First-principles data

SrMg2BiSb (P3m1), at 300 K
functional: r²SCAN+rVV10
a-axis lattice thermal conductivity of a single 100 nm grain: 3.6 W/(m·K)
lattice thermal conductivity κ_L of an individual 100 nm crystallite along the b axis: 3.6 W/(m·K)
intragrain lattice thermal conductivity along c for a grain size of 100 nm: 2.6 W/(m·K)

orthorhombic BaBiO2Cl (Cmcm), at T = 600 K
functional: DFT (r2SCAN)
a-axis lattice thermal conductivity of a single 100 nm grain: 1.5 W/(m·K)
lattice thermal conductivity κ_L of an individual 100 nm crystallite along the b axis: 0.50 W/(m·K)
intragrain lattice thermal conductivity along c for a grain size of 100 nm: 2.8 W/(m·K)

Cu2CdO4 (I41/a), at 300 K
functional: DFT (r2SCAN)
a-axis lattice thermal conductivity of a single 100 nm grain: 5.2 W/(m·K)
lattice thermal conductivity κ_L of an individual 100 nm crystallite along the b axis: 5.2 W/(m·K)
intragrain lattice thermal conductivity along c for a grain size of 100 nm: 6.5 W/(m·K)

tetragonal Sr2NiN2 (I4/mmm), at T = 300 K
functional: DFT (r2SCAN)
a-axis lattice thermal conductivity of a single 100 nm grain: 6.0 W/(m·K)
lattice thermal conductivity κ_L of an individual 100 nm crystallite along the b axis: 6.0 W/(m·K)
intragrain lattice thermal conductivity along c for a grain size of 100 nm: 7.0 W/(m·K)

orthorhombic Ac2NI2Cl (Ibam), at T = 300 K
functional: r²SCAN+rVV10
a-axis lattice thermal conductivity of a single 100 nm grain: 0.87 W/(m·K)
lattice thermal conductivity κ_L of an individual 100 nm crystallite along the b axis: 0.55 W/(m·K)
intragrain lattice thermal conductivity along c for a grain size of 100 nm: 2.4 W/(m·K)

orthorhombic LaOS (Cmce), at T = 600 K
functional: DFT (r2SCAN)
a-axis lattice thermal conductivity of a single 100 nm grain: 1.2 W/(m·K)
lattice thermal conductivity κ_L of an individual 100 nm crystallite along the b axis: 2.9 W/(m·K)
intragrain lattice thermal conductivity along c for a grain size of 100 nm: 2.8 W/(m·K)

scottyite (BaCu2Si2O7), at T = 300 K
functional: DFT (r2SCAN)
a-axis lattice thermal conductivity of a single 100 nm grain: 1.9 W/(m·K)
lattice thermal conductivity κ_L of an individual 100 nm crystallite along the b axis: 3.0 W/(m·K)
intragrain lattice thermal conductivity along c for a grain size of 100 nm: 3.1 W/(m·K)

Cs2Pt3S4 (Fmmm), at 600 K
functional: r²SCAN+rVV10
a-axis lattice thermal conductivity of a single 100 nm grain: 2.1 W/(m·K)
lattice thermal conductivity κ_L of an individual 100 nm crystallite along the b axis: 1.9 W/(m·K)
intragrain lattice thermal conductivity along c for a grain size of 100 nm: 0.26 W/(m·K)

YZnF5 (C2/c), at 300 K
functional: DFT (r2SCAN)
a-axis lattice thermal conductivity of a single 100 nm grain: 3.3 W/(m·K)
lattice thermal conductivity κ_L of an individual 100 nm crystallite along the b axis: 1.8 W/(m·K)
intragrain lattice thermal conductivity along c for a grain size of 100 nm: 2.3 W/(m·K)

orthorhombic TiPN3 (Amm2), at T = 600 K
functional: DFT (r2SCAN)
a-axis lattice thermal conductivity of a single 100 nm grain: 13 W/(m·K)
lattice thermal conductivity κ_L of an individual 100 nm crystallite along the b axis: 8.2 W/(m·K)
intragrain lattice thermal conductivity along c for a grain size of 100 nm: 3.8 W/(m·K)

hexagonal NaNd3GeS7 (P6_3), at T = 300 K
functional: DFT (r2SCAN)
a-axis lattice thermal conductivity of a single 100 nm grain: 1.2 W/(m·K)
lattice thermal conductivity κ_L of an individual 100 nm crystallite along the b axis: 1.2 W/(m·K)
intragrain lattice thermal conductivity along c for a grain size of 100 nm: 1.9 W/(m·K)

monoclinic YCo3O6 (C2/m), at T = 300 K
functional: r²SCAN+U
a-axis lattice thermal conductivity of a single 100 nm grain: 29 W/(m·K)
lattice thermal conductivity κ_L of an individual 100 nm crystallite along the b axis: 24 W/(m·K)
intragrain lattice thermal conductivity along c for a grain size of 100 nm: 10 W/(m·K)

tetragonal Sr5Br8Cl2 (P4/n), at T = 300 K
functional: r²SCAN+rVV10
a-axis lattice thermal conductivity of a single 100 nm grain: 0.80 W/(m·K)
lattice thermal conductivity κ_L of an individual 100 nm crystallite along the b axis: 0.80 W/(m·K)
intragrain lattice thermal conductivity along c for a grain size of 100 nm: 0.65 W/(m·K)

orthorhombic La2Te2S (Cmc2_1), at T = 600 K
functional: r²SCAN+rVV10
a-axis lattice thermal conductivity of a single 100 nm grain: 0.95 W/(m·K)
lattice thermal conductivity κ_L of an individual 100 nm crystallite along the b axis: 0.58 W/(m·K)
intragrain lattice thermal conductivity along c for a grain size of 100 nm: 0.75 W/(m·K)

orthorhombic Sc3GaO6 (Cmc2_1), at T = 300 K
functional: DFT (r2SCAN)
a-axis lattice thermal conductivity of a single 100 nm grain: 3.7 W/(m·K)
lattice thermal conductivity κ_L of an individual 100 nm crystallite along the b axis: 2.7 W/(m·K)
intragrain lattice thermal conductivity along c for a grain size of 100 nm: 4.1 W/(m·K)

triclinic SrGa2(P2O7)2 (P-1), at T = 600 K
functional: DFT (r2SCAN)
a-axis lattice thermal conductivity of a single 100 nm grain: 1.8 W/(m·K)
lattice thermal conductivity κ_L of an individual 100 nm crystallite along the b axis: 1.9 W/(m·K)
intragrain lattice thermal conductivity along c for a grain size of 100 nm: 1.5 W/(m·K)